First-principles data

When InAuSe2 [#121] is calculated with hybrid DFT (HSE06), the computed bandgap is 2.33 eV.
When ScCuBaTe3 [#63] is calculated with hybrid DFT (HSE06), the computed bandgap is 0.85 eV.
Measurements on Ta2SrO6 (orthorhombic, Pnma) find a band gap of 4.4 eV. We ran DFT-PBE on Ta2SrO6 [#123] and found that its computed bandgap is 2.19 eV.
When IrGa3Se3 [#160] is calculated with hybrid DFT (HSE06), the computed bandgap is 1.35 eV.
When Bi3SnIrBr2 [#8] is calculated with DFT-PBE, the computed bandgap is 0.66 eV.
We ran hybrid DFT (HSE06) on HgF2 [P63/mmc] and found that its computed bandgap is 2.31 eV.
When Bi2ErO4I [#123] is calculated with hybrid DFT (HSE06) (remark: 4f levels left out), the computed bandgap is 2.29 eV.
When PbAgSF [#100] is calculated with DD-r2SCANH with spin-orbit coupling, the computed bandgap is 2.46 eV.
We ran hybrid DFT (HSE06) on NaBaSb [P4/nmm] and found that its computed bandgap is 1.00 eV.
When InTbF6 [#225] is calculated with hybrid DFT (HSE06) (remark: 4f levels left out), the computed bandgap is 8.36 eV.
In experiments on SnCdLi2S4 (Pmn21), the band gap is 3.26 eV (orthorhombic). When SnCdLi2S4 [#31] is calculated with HSEsol, the computed bandgap is 3.05 eV.
When Te2Br (phase not stated) is measured, the optical gap is 0.6 eV (powder, diffuse reflectance). When Te2Br [I4/mmm] is calculated with hybrid DFT (HSE06), the computed bandgap is 0.00 eV.
We ran DFT (r2SCAN) on RbAu2As [I41/amd] and found that its computed bandgap is 0.83 eV.
We ran hybrid DFT (HSE06) on AlZn4SbTe4 [#82] and found that its computed bandgap is 2.02 eV.
Measurements on AgBiTe2 (rocksalt (B1), Fm-3m) find a band gap of 0.3 eV. We ran r2SCAN+rVV10 on AgBiTe2 [R-3m] and found that its computed bandgap is 0.00 eV.
When ReBaN2 [#123] is calculated with DFT (r2SCAN), the computed bandgap is 0.00 eV.